Compound & System & Method & Remark & Classical e⁻ capture barrier (CCD curve crossing, q$_{initial}$ = +2) [eV] & non-radiative electron-capture barrier by Marcus theory, starting from charge state +2 [eV] \\
\hline
m-HfO$_{2}$ & V$_\text{O}$-Sn$_\text{Hf}$ associate, on the O site with 3 Hf neighbours at a mean 2.08 Å, net spin 0 μB at charge +2 and 1 μB at charge +1, in a metastable form at charge +1 & r2SCAN & one charge is never the lowest (negative U); such barriers missed their lab check, and real ones can be far lower & 0.11 & 0.05 \\